First-principles data

crystal  case  theory  remark  result
C on O's site with added H near the interface of amorphous SiO2 on amorphous InGaZnO4 (model 2)  1.7 Å into the amorphous SiO2 from interface 1  HISS  one site in one model; the passivant doesn't stay bonded at the defect; includes a wider rearrangement of the stack; an unsure charge correction; the same calculation in HSE06 missed its lab check  thermodynamic transition level ε(+4/+3) relative to the valence band maximum of amorphous InGaZnO4 1.61 eV
near-interfacial V_O defect with one S atom added, a-Al2O3 on a-InGaZnO4  in the amorphous Al2O3, 0.4 Å away from interface 2  HISS  one site in one model; the glass itself may hold the carrier; includes a wider rearrangement of the stack; the same calculation in HSE06 missed its lab check  thermodynamic transition level ε(+2/0) relative to the valence band maximum of amorphous InGaZnO4 3.17 eV